- LaAuZnAs2 [P3m1]: r²SCAN a-axis lattice constant 4.344 Å, c-axis lattice parameter 6.979 Å, density ρ 8.023 g/cm3, average nearest-neighbor distance 2.669 Å
- Cu1 Lu1 O1 Te1 [P4/nmm]: GGA-PBEsol Hill-averaged shear modulus G_H 37.49 GPa, Young's modulus E in the Hill approximation 98.41 GPa, elastic stiffness constant C11 176.3 GPa, elastic stiffness constant C12 51.00 GPa, elastic stiffness constant C13 56.32 GPa
- Hf2 In6 La1 Zn3 [C2/m]: r²SCAN density of electronic states g(E) within roughly 0.4 eV on either side of the Fermi level 0.330 states/eV per atom
- LiYS2 [P3m1]: r²SCAN density ρ 2.984 g/cm3, average nearest-neighbor distance 2.499 Å, a-axis lattice constant 3.956 Å, c-axis lattice parameter 6.570 Å, S-site bond distance averaged over the first neighbor shell 2.652 Å
- B1 Bi1 Si2 [I-42d]: GGA-PBEsol bulk modulus K 88 GPa
- Ga1 P1 Ta1 [P4/nmm], at the lattice parameters of TaSiP: HSE03 (remark: without LO-TO splitting) highest Γ-point phonon frequency 369 cm^-1
- Mg1 Pd2 Sc3 [P4/mmm]: r²SCAN (remark: without LO-TO splitting) highest Γ-point phonon frequency 286 cm^-1
- Hf1 Rh2 Sc2 [P-3m1]: GGA-PBEsol elastic stiffness constant C33 146.7 GPa, elastic stiffness constant C44 58.36 GPa, ν_VRH 0.340, polycrystalline longitudinal sound velocity 4.715 km s⁻¹, isotropic aggregate V_S 2.324 km s⁻¹, Debye temperature from elastic constants 290.0 K
- Ce1 Cl1 Te1 [P4/nmm]: GGA-PBEsol formation energy per atom -1.76 eV/atom
- VPd2Au [P4/mmm], -0.75% uniaxial strain along [100]: HISS+SOC density of electronic states g(E) within roughly 0.2 eV on either side of the Fermi level 0.424 states/eV per atom, average band velocity magnitude at E_F 6.529 10⁵ m/s, total energy per atom referenced to zero strain 0.308 meV atom⁻¹, longitudinal stress in uniaxial tension (+) or compression (−) -1.163 GPa
- wurtzite CdSe [P63mc], +1% biaxial strain in the (10-10) plane: Stillinger-Weber (force field) total energy per atom referenced to zero strain 1.837 meV atom⁻¹, mean in-plane normal stress in the tension-positive convention 1.058 GPa
- C1 Cu2 N1 V4 [P-3m1]: PET-OMAD-S (machine-learned potential) softest optical mode frequency at q = 0 (negative if unstable) 73.68 cm^-1